First-principles data

P at the Σ3 symmetric tilt boundary with (111) boundary plane and [1$\bar{1}$0] tilt axis in fcc Ir, one solute atom per 0.77 nm² | r²SCAN (remark: only its sign was checked against measurements) | Rice-Wang change in work of separation per solute atom, solute at its most stable site on either fracture surface (negative if embrittling): -3.39 eV | change in ideal work of separation per area, solute in its most stable free-surface site on either side: -0.71 J m-2
SrF$_2$ surface with (111) orientation, reaction Sr* + F* + C2H6(g) → Sr(C2H5)* + HF(g) at a top Sr atom (originally bonded to 7 F), 1.29 nm² cell | HSE06-D3(BJ)//r²SCAN+rVV10 (remark: not checked against measurements) | reaction energy of ligand uptake: 3.16 eV